Formula & Symmetry & Case & Functional & Remark & Result \\
\hline
Si(SO4)2 & Pnnm & - & HSE06 with spin-orbit coupling where it matters, over all directions & - & electron effective mass m* 0.47 m0 \\
Ti4Sn2O9 & C2 & - & r2SCAN & - & net magnetic moment μ 0.13 μ_B/atom \\
YFe11Si & Imm2 & - & r2SCAN & 29% if the elements aren't told apart & Wulff area fraction of the main facet family 22 % \\
Sc2Zr10Ga4C7Br & R3m & - & r2SCAN & the magnetic order is undecided & maximum local moment m_max 0.49 μ_B; magnetic polarization J 0.03 T; absolute DOS spin polarization at E_F 6 %; energy change from FM to the most stable non-FM ordering 0.0 meV per magnetic atom \\
Gd2Y3Sc27O48 & R-3 & - & r2SCAN & - & bulk modulus K 177 GPa \\
InAl2Sb3 & Imm2 & - & r²SCAN+rVV10 & - & cell volume per atom 30.9 Å³ per atom \\
HgMo2Te4 & R-3m & - & HSE06 & - & calculated energy band gap 1.34 eV \\
CdSc2Te4 & Fd-3m & - & r²SCAN+rVV10 & - & net magnetic moment μ 0.00 μ_B/atom \\
Sr4SnSe2S3 & Imm2 & - & r2SCAN & - & net magnetic moment μ 0.00 μ_B/atom \\
Ni3PtGa3Al & R3 & - & r2SCAN & - & bulk modulus K 172 GPa \\
NaRh5P3 & P4/nmm & compare: mixture & PBEsol & - & V_0 (PBEsol) 14.92 Å³ per atom; E_form at the PBEsol level -0.753 eV per atom \\
Al16Ti7MoO40 & Pmm2 & - & HSE06 & the magnetic order is undecided & maximum local moment m_max 0.99 μ_B; magnetic polarization J 0.04 T \\
PaPtAl & F-43m & - & r2SCAN & - & G-modulus 34 GPa; E 95 GPa \\
LiBaAl3N4 & Cm & (40-1) facet & r²SCAN+rVV10 & - & surface energy per unit area 1.21 J/m2 \\
MoFe17NiAs10 & P2 & (010) facet, slab: large & learned potential, on a structure that it relaxed and DFT didn't & - & H adsorption energy from a machine-learned potential (geometry optimized with that potential, not DFT) -0.35 eV; S adsorption energy from a machine-learned potential (geometry optimized with that potential, not DFT) -0.86 eV; ΔΔE_ads(H − S) with both relaxation and energies from a machine-learning interatomic potential and no DFT relaxation 0.51 eV \\
Tm2Re3Si4 & P21/c & - & r2SCAN & - & theoretical density 11.81 g/cm^3; ΔE vs. competing phases -9 meV per atom; density of states at the Fermi level 0.40 per eV per atom \\